DFT results

At the DFT (PBEsol) level, VCrSe2 in C2/m (+2% isotropic strain within the (001) plane) shows a net moment of 0.0 μB/atom.